First-principles data

| Formula | Space group | System | Functional | Result |
|---|---|---|---|---|
| (110) HfNi8 surface | I4/mmm, No. 139 | 10.7 Å thick layer | GGA-PBEsol | DOS within ~0.2 eV of E_F 1.489 states/eV per atom; near-E_F spin polarization -53.81 %; largest local spin magnetic moment μ_spin 0.409 μB |
| Ru3CuAl4 | Pmmm, No. 47 | Pb substituting for Al (PbAl) (next to 6 Al and 8 Ru), 1 of 16 replaced | GGA-PBEsol | substitutional energy 3.12 eV |
| scheelite-type PrAsO4 | - | - | TASK | magnetic moment per atom 0.33 μB per atom |
| (100) CdZn2SSe2 surface | I-4m2, No. 119 | 8.0 Å thick layer | HISS | calculated direct gap E_g,dir 2.967 eV |